DFT results

| Compound | Space group | Case | Theory | Result |
|---|---|---|---|---|
| Fe$_6$CoNi$_2$Pd$_3$ | No. 12 | - | PET-OMat-S (machine-learned potential) | transverse speed of sound in a polycrystal 2.896 km/s; elastic Debye temperature 413.4 K |
| 1T-titanium(IV) sulfide | - | +1.12% shear strain between [11-20] and [1-100] | vdW-DF-cx | density of states within about 0.2 eV of the Fermi level 0.183 states/eV per atom; mean Fermi velocity 3.010 10⁵ m/s; energy relative to the unstrained cell 0.448 meV/atom; shear stress 0.680 GPa |
| WTa2S5Te | P3m1 | - | LDA | density of states within about 0.2 eV of the Fermi level 0.707 states/eV per atom |
| ZrTa$_3$Nb$_4$ | No. 123 | - | PET-OMat-S (machine-learned potential) | volume 18.7 Å³ per atom |